Within GFN1-xTB (tight binding), a sheet of ordered MoS$_{1.5}$Se$_{0.5}$ (+1% biaxial strain in its plane) is found to have a calculated smallest direct gap of 1.285 eV.

Within PET-MAD-S 1.6 (machine-learned potential), Ge9Si [I-4m2] is found to have a lowest ω$_{opt}$(Γ) (< 0 if imaginary) of 59.30 cm⁻¹.

Within PBEsol, Sn$_6$Mn$_6$Hf [P6/mmm, No. 191] (+1.5% uniaxial strain along [0001]) is found to have an atomic volume of 16.8 Å³ per atom.

Within MACE-MPA-0 (machine-learned potential), HgSr [Pm$\bar{3}$m, No. 221] is found to have an aggregate compressional wave velocity V$_P$ of 2.585 km s⁻¹, an aggregate shear-wave velocity V$_S$ of 1.504 km s⁻¹ and a Debye temperature (elastic) of 155.2 K.

Within r²SCAN+rVV10, PbScPBr$_2$ [P$\bar{6}$m2, No. 187] (at 3 GPa) (remark: without LO-TO splitting) is found to have a highest optical phonon frequency at Γ of 433 cm⁻¹.

Within rev-vdW-DF2, B6N5P [R32] (at 4 GPa) is found to have an average electron effective mass of 0.68 m₀.

Within PBE+D2, a sheet of TiMnCl$_6$ (+1.2% biaxial strain in its plane) is found to have a net spin moment of 0.62 μB per atom.

Within PBEsol, FeCoB [Ima2, No. 46] (-0.8% biaxial strain in the (001) plane) is found to have a maximum first-shell B–neighbour separation r$_{max}$ of 2.130 Å and a strain perpendicular to the (001) plane of 0.689 %.